With r2SCAN meta-GGA, we obtain for the (10-10) hexagonal Ru3Si2Y surface [P6/mmm, no. 191] (a half layer of Si termination above YRu) a work function φ of 4.50 eV.
Calculations on the (010) surface of Ba2Si5N8 [Pmn21] (ending in Si over 2 N, from the bulk band edges) with HSE06 hybrid DFT yield an ionization potential of 4.40 eV.